Simulation summary

With DFT-LDA, we obtain for Nb4Co6SiGe in P-3m1, trigonal (1:1 superlattice) (remark: doubtful: it includes the strain energy of another functional's geometry) a formation enthalpy of -0.49 eV per atom.

Calculations on Mg4ZnHgAs4 in P3m1 (1 + 1 superlattice) with HSE yield a crystal density of 5.273 g/cm³, a mean nearest-neighbour distance of 2.668 Å, an a-axis length of 4.213 Å, a c-axis lattice parameter of 13.58 Å, an average distance between Zn and its 7 nearest neighbours of 2.782 Å and an average distance between Hg and its 7 nearest neighbours of 2.833 Å.

Calculations on TiRhNi4 in F-43m, cubic with HISS yield a calculated band-gap energy of 0.00 eV.

Calculations on Sc2HfTl in P4/mmm with GGA-PBEsol yield a D(E) averaged from about 0.4 eV below to about 0.4 eV above E_F of 1.006 states/eV per atom, a G_H of 44.28 GPa, an aggregate Young's modulus Y (VRH) of 111.9 GPa, an elastic constant C11 of 137.9 GPa, an elastic constant C12 of 33.10 GPa and an elastic constant C13 of 68.13 GPa.

Calculations on Ba2Cd in I4/mmm, tetragonal with HSE yield a D(E) averaged from about 0.4 eV below to about 0.4 eV above E_F of 0.803 states/eV per atom.

Calculations on MgYCuAs2 in P3m1, trigonal with PET-OMAD-S (machine-learned potential) yield an elastic constant C44 of 35.73 GPa, a maximum zone-centre phonon frequency ω_max of the modelled cell of 317.8 cm^-1, a Poisson's ratio (Voigt–Reuss–Hill average) of 0.269, a speed of sound (longitudinal, polycrystalline) of 4.821 km/s, a transverse sound velocity v_t of the polycrystalline aggregate of 2.709 km/s and a Debye temperature derived from elastic moduli of 330.4 K.

Calculations on NbFeCo4 in F-43m, cubic with GGA-PBEsol yield a D(E) averaged from about 0.4 eV below to about 0.4 eV above E_F of 1.262 states/eV per atom, a spin polarisation near the Fermi level of -54.46 % and a maximum site-projected spin moment of 2.639 μB.

Calculations on RuCoCuAl in P4mm, tetragonal with vdW-DF-cx yield a D(E) averaged from about 0.4 eV below to about 0.4 eV above E_F of 1.187 states/eV per atom, a spin polarisation near the Fermi level of -24.29 % and a maximum site-projected spin moment of 0.865 μB.

With r²SCAN, we obtain for Cr4Fe2AlGa in Pmmn, orthorhombic (2:2 superlattice) a crystal density of 7.608 g/cm³, a mean nearest-neighbour distance of 2.416 Å, an a-axis length of 2.857 Å, a lattice parameter b of 3.891 Å, a c-axis lattice parameter of 16.35 Å and an average distance between Al and its 14 nearest neighbours of 2.619 Å.

With r²SCAN, we obtain for In2Ga2N3As in P3m1, trigonal an a-axis length of 3.568 Å, a c-axis lattice parameter of 11.70 Å, a crystal density of 6.258 g/cm³, a mean nearest-neighbour distance of 2.069 Å and an average distance from Ga to the nearest atom of 1.937 Å.

Calculations on Zr3Ta3Al2 in R32, rhombohedral with HSE yield a calculated band-gap energy of 0.00 eV.

With PET-OMat-S+D3(BJ) (machine-learned potential), we obtain for CaMg2Se3 in P-3m1 a formation enthalpy of -1.55 eV per atom.

Calculations on Co3Pt in Pmmn with GGA-PBEsol yield an a-axis length of 4.093 Å, a lattice parameter b of 5.125 Å, a c-axis lattice parameter of 4.444 Å, a crystal density of 13.25 g/cm³, a mean nearest-neighbour distance of 2.490 Å and an average distance between Co and its 12 nearest neighbours of 2.542 Å.

With HSE12s, we obtain for YGaCO in P6_3mc, hexagonal a calculated band-gap energy of 2.50 eV.

Calculations on Ba4SbBiO in I4mm, tetragonal with GGA-PBEsol yield a formation enthalpy of -1.55 eV per atom.

Calculations on Mo4C3 in R-3m, rhombohedral with HSE12 yield a volume of 11.1 Å^3/atom.